Calculated properties

rhombohedral Mg₂AsCl (space group R3m)
functional: PET-OMAD-S+D3(BJ) (machine-learned potential)
remark: doubtful: it relaxed to a cell whose proportions differ from the given one's by over 8%
isotropic shear modulus μ (Hill approximation): 7.82 GPa
E_VRH: 21.69 GPa
elastic constant C11: 78.91 GPa
elastic constant C12: 50.01 GPa
elastic constant C13: 17.89 GPa
elastic constant C33: 25.01 GPa

tetragonal Sn₂CuAgNi₄ (space group P4/mmm), strained +1.5% in shear between [100] and [001]
functional: DFT-LDA
density of states within about 0.2 eV of the Fermi energy: 0.612 states/eV per atom